Crystal & Symmetry & System & Method & Remark & Result \\
\hline
Pt & #225 & kink on the close-packed B-type step (triangular microfacet) on the (111) surface, derived from the unreconstructed high-index (17 19 9) face with one kink every 12.5 Å and 8.0 Å wide terraces & GGA-PBEsol & the same calculation in r2SCAN+rVV10 missed its lab check; not converged with the slab's thickness or the k-mesh & formation energy per kink 312 meV; inverse linear density of thermal kinks estimated at 25 °C with no kink–kink interaction 26000 nm; inverse linear density of thermal kinks estimated at 200 °C with no kink–kink interaction 290 nm; inverse linear density of thermal kinks estimated at 400 °C with no kink–kink interaction 30 nm \\
amorphous In-Ga-Zn oxide (In:Ga:Zn = 3:2:1) & - & In atom (bonded to 5 O at 2.04 to 2.21 Å), defect-free, quenched sample 7 & r²SCAN & such values missed their lab check, which had only other elements; a learned potential made the glass & ¹¹⁵In C_Q 129 MHz; EFG asymmetry parameter η 0.71 \\
amorphous gallium zinc oxide with an atomic Ga:Zn ratio of 5:1 & - & O atom (bonded to 3 Ga; 3.04 Å from the defect) at interstitial H (charge +1; as a hydroxyl; nearest metals Ga at 2.3 Å, Ga at 2.3 Å, Ga at 2.5 Å, Ga at 3.3 Å and Ga at 3.3 Å) & r²SCAN & not checked against measurements; a learned potential made the glass; without the cell's charged background, about 0.2 eV higher per unit of positive charge; with the core hole its sign may differ & O 1s binding energy shift without final-state effects, relative to the O average in the defect-free film 0.37 eV; initial-state O 1s core-level binding energy shift relative to the same atom in the defect-free structure 0.10 eV \\
α-SiO$_2$ (quartz) (10$\bar{1}$0) with 7.6 vicinal Si–OH per nm² & - & etch step (*O)Si(OH)3 + H2O(g) + H2O(g) → *OH + H2O(g) + Si(OH)4(g) (H2O breaking the last Si-O back bond, with a second H2O as the proton's relay; once the site has reacted with 2 H2O), computational cell spanning 1.31 nm² in the surface plane & transition-state theory on HSE06-D3(BJ)//r²SCAN+rVV10 & r2SCAN+rVV10 missed its lab check on barriers; a higher saddle may lie on the way; other bonds change too; the products lie above the transition state & log10 of the rate constant in s⁻¹ for reaction from the adsorbed state at 25 °C -15.5; log10 of the rate constant in s⁻¹ for reaction from the adsorbed state at 250 °C -3.9; log10 of the rate constant in s⁻¹ for reaction from the adsorbed state at 600 °C 2.2 \\
near-interface O vacancy with 2 N substituted for 2 O beside it, for amorphous HfO$_2$ on amorphous In$_2$O$_3$ & - & 1.0 Å into the a-HfO$_2$ from interface 1 & HSE06 & one site in one model; involves a charge at which two N have bonded as N2 or its anion; the defect moves or rebonds away from this site; this method missed its lab check & isotropic 14N hyperfine splitting constant of the atom bearing the most spin density, in the +3 charge state 15.9 MHz \\
GeSe$_2$ (amorphous) & - & one HCl molecule, closest guest–host pair H···Se at 2.20 Å, in one cell's bottleneck centred 1.69 Å from the nearest atom of the glass without the guest & rev-vdW-DF2 on r²SCAN+rVV10 geometries & not checked against measurements; a learned potential made the glass; the gas only turns or shifts at the saddle; the barrier is only a lower bound for its path; a lower path may be missing; the top is approximate, as no saddle converged & permeation activation energy E$_P$ (maximum along the most favorable pathway through the glass, measured from the free gas) 0.66 eV \\
dissociation of adsorbed RuF₅ into adsorbed RuF₄ and F on Zn-precovered Ru(0001) (15.7 Zn atoms per nm²) & - & 1.02 nm² cell & harmonic transition-state theory on RPBE//rev-vdW-DF2 & an adsorbed state may be short-lived; it may split as it lands; may be too fast, as any rise to the separated fragments isn't counted & log₁₀ of the forward rate constant k$_f$ (s⁻¹) at 200 °C 7.5; log₁₀ of the forward rate constant k$_f$ (s⁻¹) at 300 °C 8.2; log₁₀ of the forward rate constant k$_f$ (s⁻¹) at 400 °C 8.7 \\
Rh(PF$_3$)/Rh(100) adsorption system & - & - & optB88-vdW//rev-vdW-DF2 & the same calculation in rev-vdW-DF2 missed its lab check; a ligand is bound by another atom than usual & energy of formation from Rh(s), HF(g), PH$_3$(g) and H$_2$(g) -2.47 eV \\
amorphous Al$_2$O$_3$ bearing 7.2 OH groups per square nanometer & - & surface Al atom (bonded to 4 O; 3.0 Å below the adsorbate-free surface's top heavy atom) beside the adsorbed product of the step O-H* + InMe3 → O-InMe2* + CH4, adsorbed at an areal density of 0.90/nm² & r²SCAN ΔSCF on r²SCAN+rVV10 geometries & its lab check passed, but had no case like this; one small patch, and a learned potential made the glass; the surface is metastable, as it has a lower form; its calibration, in a metal, may not carry over; the product may have lower forms & BE(Al 2p3/2) relative to E$_{vac}$ of the surface prior to adsorption (single-line experimental calibration) 79.64 eV \\
the reaction N2* → 2 N* on Mo(321) precovered with 12.6 NH per nm² & - & 1.11 nm² cell & rev-vdW-DF2 & the barrier may be too high, as the path starts above the reactants' lowest state; the layer rearranges into a higher form than its reference, and a lower one may exist & N···N distance in the TS, breaking bond 1.75 Å; absolute value of the transition-state imaginary frequency, frozen slab 598 1/cm; net Bader charge of the adsorbate at the transition state -1.90 e; zero-point vibrational energy correction to the forward reaction barrier -0.06 eV \\
freestanding (112)-oriented tetragonal HfO$_2$ (P42/nmc) thin film with a thickness of 7 cation layers & - & Miller indices referred to a 3.6 × 3.6 × 5.2 Å cell, clean surface & one-shot HSE06 on r²SCAN+rVV10 orbitals and geometries & not checked against measurements; the k-mesh can miss a band edge & electron affinity measured from the bulk E$_C$ to the mean of the two surface vacuum levels 1.58 eV \\
bare amorphous InGaZnO4 & - & one impact of a neutral 25 eV Ar atom, incident along the normal, aimed at a point 0.1 Å from the middle of the widest gap between the top atoms, on a line that passes 1.13 Å from O 1.8 Å below the top and 1.83 Å from Zn 2.4 Å below the top, slab at 0 K, depths below the host's highest atom, negative above it & r²SCAN molecular dynamics & the total energy wasn't well conserved; one trajectory, not a mean; a learned potential made the glass & projectile's kinetic energy 1.2 fs into the simulation 25.02 eV; projectile's kinetic energy 7.1 fs into the simulation 24.87 eV; projectile's kinetic energy 13.1 fs into the simulation 23.61 eV; projectile's kinetic energy 19.4 fs into the simulation 19.02 eV; projectile's kinetic energy 26.6 fs into the simulation 14.42 eV; projectile's kinetic energy 34.2 fs into the simulation 11.86 eV \\
bilayer of WSiGeN4 (N-Si-N-W-N-Ge-N from the bottom) on WSi2N4 with its upper layer shifted 7/12 of the cell's long diagonal from AbBcBbA AbBcBbA stacking & - & sites lettered from the bottom, anions in capitals, strained to a common lattice, AbBcBbA BcCaCcB is at 1/3 & r²SCAN+rVV10 & not checked against measurements & E − E(AbBcBbA BcCaCcB) 7.44 meV per unit cell; vertical distance between the nearest atomic planes of adjacent layers 3.039 Å; electrostatic potential of the top vacuum region relative to the bottom one -649.6 mV \\
InGaZnO$_4$ (R3m) doped with hafnium to 4.9×10²⁰ atoms/cm³ (4% of the zinc sites) & - & Ga and Zn ordered into separate layers, periodic impurities in the neutral charge state, lattice vectors from r2SCAN before doping, SOC off & r²SCAN & not checked against measurements & number of delocalised electrons contributed per dopant 2 \\
clean Ta(110) surface & - & C atom (bonded to H and 2 O, and to Ta of the surface) of intact adsorbed HCOOH, adsorbed at an areal density of 0.81/nm² & r²SCAN ΔSCF on r²SCAN+rVV10 geometries & not checked against measurements & work-function-corrected C 1s binding-energy shift (φ of the adsorbate-free surface added) relative to C coordinated by H and 2 O in the free HCOOH molecule -3.81 eV; initial-state part of the C 1s shift (relative to C bonded to H and 2 O in gaseous HCOOH, after adding the adsorbate-free surface's work function) 0.58 eV; final-state (screening) part of the C 1s shift (relative to C bonded to H and 2 O in gaseous HCOOH, after adding the adsorbate-free surface's work function) -4.39 eV \\
AlCl₃ on Al-terminated γ-TiAl(110) with 8.8 Cl nm⁻² preadsorbed & - & 1.37 nm² cell & RPBE//rev-vdW-DF2 & the same calculation in rev-vdW-DF2 missed its lab check on clean surfaces; the surface itself rearranges; the layer rearranges into a higher form than its reference, and a lower one may exist; an adsorbed state may be short-lived; the layer has a lower arrangement that the search missed; the search may have missed a lower arrangement of the layer; may include a further rebuilding of the surface; the layer is metastable & chemisorption or physisorption energy (negative if bound) 1.24 eV; adsorption energy penalty vs. the clean surface (positive = weaker binding) 2.46 eV \\